Calculated properties

rVV10 predicts that the point defect Bi$_\text{Te}$ (site 5 of 5) in ordered GeSb$_2$Se$_{1.5}$Te$_{2.5}$ (space group Cm) (1 in 15) has a ΔE$_{sub}$ of 0.51 eV. PBEsol gives the point defect Li$_\text{Na}$ (site 2 of 2) in Na$_2$CaSnBr$_6$ (space group R3) (1 in 6) a ΔE$_{sub}$ of 0.09 eV. PBEsol gives the point defect Ga$_\text{Hg}$ in BaHg$_2$ (space group Imma) (1 in 16) a ΔE$_{sub}$ of 0.20 eV. HSE06 predicts that Co on the Mn site (CoMn) in BaMnP2Rh (space group I-4m2) (1 in every 5 substituted) has a ΔE$_{sub}$ of -1.69 eV. r2SCAN+SOC gives the point defect Mg$_\text{Al}$ (next to 3 C) in Al$_8$C$_3$N$_4$ (space group R$\bar{3}$m) (1 in 24) (remark: doubtful: it includes the strain energy of another functional's geometry) a ΔE$_{sub}$ of 3.07 eV. r2SCAN+D3(BJ)-ATM gives the point defect Br$_\text{O}$ (next to 1 V) in zirconium pyrovanadate (ZrV$_2$O$_7$) (space group Pa$\bar{3}$) (1 in 28) (remark: doubtful: it includes the strain energy of another functional's geometry) a ΔE$_{sub}$ of 2.53 eV. SevenNet-0 (machine-learned potential) gives the point defect In$_\text{Sn}$ in AgCu$_4$Sn (space group F$\bar{4}$3m) (1 in 4) a ΔE$_{sub}$ of -0.14 eV. PBEsol predicts that the point defect Re$_\text{Zn}$ in spinel zinc gallium oxide (space group Fd$\bar{3}$m) (1 in 4) has a ΔE$_{sub}$ of 7.05 eV. r2SCAN predicts that P substituting for S (site 3 of 3) in a sheet of Pt2S3Se (1 in 18) has a ΔE$_{sub}$ of 1.18 eV. r2SCAN+D3(BJ) gives the point defect Pd$_\text{In}$ in Ti$_2$InN MAX phase (1 in 8) a ΔE$_{sub}$ of -0.38 eV. PBEsol gives the point defect Ge$_\text{Si}$ (4-fold site) in La$_2$Au$_4$GaSi$_3$ (space group P$\bar{4}$m2) (1 in 12) a ΔE$_{sub}$ of 0.01 eV. HSE06 predicts that the point defect Ag$_\text{Cu}$ in 3R delafossite YCuO$_2$ (1 in 7) (remark: doubtful: it includes the strain energy of another functional's geometry) has a ΔE$_{sub}$ of 0.70 eV. LDA gives the point defect I$_\text{Cl}$ (site 2 of 2) in Cu$_2$SnCl$_6$ (space group R3) (1 in 24) (remark: doubtful: it includes the strain energy of another functional's geometry) a ΔE$_{sub}$ of 0.65 eV. r2SCAN predicts that the point defect Mg$_\text{Cu}$ in SrLaCuTe$_3$ (space group Cmcm) (1 in 6) has a ΔE$_{sub}$ of -0.42 eV. HSE06 gives Cd substituting for In (site 1 of 7) in In7As2Sb5 (space group P1) (1 in 14) a ΔE$_{sub}$ of 0.76 eV. MS1 gives the point defect Au$_\text{Ag}$ in AgInGa$_2$ (space group P4/mmm) (1 in 8) (remark: doubtful: it includes the strain energy of another functional's geometry) a ΔE$_{sub}$ of -0.38 eV. PBEsol gives the point defect Pb$_\text{In}$ in ordered In$_{0.125}$Al$_{0.875}$As (space group Pmm2) (1 in 4) (remark: doubtful) a ΔE$_{sub}$ of 1.47 eV. HSE06 gives the point defect Ru$_\text{V}$ in V$_3$Co (space group Pm$\bar{3}$n) (1 in 24) a ΔE$_{sub}$ of -0.04 eV. r2SCAN+rVV10 predicts that Sn substituting for Si in V3Mn4Si (space group R-3m) (1 in 4) (remark: doubtful: it includes the strain energy of another functional's geometry) has a ΔE$_{sub}$ of 2.49 eV. r2SCAN+SOC gives Cu substituting for In in InTe (space group Fm-3m) (1 in 16) (remark: doubtful: it includes the strain energy of another functional's geometry) a ΔE$_{sub}$ of 0.84 eV. PBEsol predicts that the point defect Ta$_\text{Sc}$ in Sc$_2$Se (space group P6$_3$/mmc) (1 in 16) has a ΔE$_{sub}$ of 1.28 eV. optB86b-vdW predicts that Ge substituting for Sb in PdNiSb (space group F-43m) (1 in 8) (remark: doubtful: it includes the strain energy of another functional's geometry) has a ΔE$_{sub}$ of 0.38 eV. r2SCAN+D3(BJ)+SOC predicts that the point defect Hf$_\text{Zr}$ in zirconium tritelluride (ZrTe$_3$) (space group P2$_1$/m) (1 in 8) (remark: doubtful: it includes the strain energy of another functional's geometry) has a ΔE$_{sub}$ of 0.41 eV. SCAN gives the point defect Mn$_\text{Si}$ in HP3-silicon(IV) sulfide (1 in 8) (remark: doubtful: it includes the strain energy of another functional's geometry) a ΔE$_{sub}$ of 1.58 eV.